* SrAg2S2 (Fddd), Na substituting for Sr, 1 in 6: r²SCAN unit-cell edge length a 8.634 Å, b lattice parameter 8.457 Å, lattice parameter c 12.87 Å, mean dopant-site bond length (CN = 6) 3.018 Å, volumetric strain based on volume per atom -1.610 %
* Ga5As4Sb(100) slab (I-4m2), 8.1 Å film: HSE06 electron affinity χ 3.73 eV